{"compound": "tetragonal Sn4GeTe5", "space_group": "I4, tetragonal", "method": "GLLB-SC", "calculated bandgap [eV]": 0.9}